chalcopyrite MgSiN2 in I-42d
functional: DFT-PBEsol
volume: 11 Å³ per atom

InGa5PSb5 in Pmm2
functional: PET-OMat-S (machine-learned potential)
formation enthalpy: -0.1 eV atom⁻¹

ZrTaGe2 in Pmmm
functional: DFT-PBEsol
formation enthalpy: -0.4 eV atom⁻¹

GeBi3SbTe7 in P3m1
functional: DFT (LDA)
remark: doubtful: it includes the strain energy of another functional's geometry
formation enthalpy: -0.1 eV atom⁻¹

rhombohedral perovskite LaAlO3, +2% biaxial strain in the (11-20) plane
functional: HSE06@PBE
calculated E_g^dir: 5.285 eV
lab value: unstrained LaAlO3 (perovskite, R-3c): band gap 5.6 eV

BaCaTi2O6 in Pmm2
functional: PBEsol+U
calculated E_g^dir: 2.554 eV

Mo4RuCo in R-3m, at 6 GPa
functional: DFT-PBEsol
a-axis lattice constant: 3.628 Å
lattice parameter c: 24.45 Å
crystal density: 9.723 g/cm^3
mean nearest-neighbour distance: 2.448 Å
minimum distance from Mo to its nearest neighbors: 2.396 Å
maximum first-shell bond length around molybdenum: 3.130 Å

MgGeN2 in P3m1, +1.5% uniaxial strain along [0001]
functional: MACE-MPA-0 (machine-learned potential)
strain-induced change in total energy: 2.067 meV/atom
uniaxial tensile stress (negative in compression): 3.531 GPa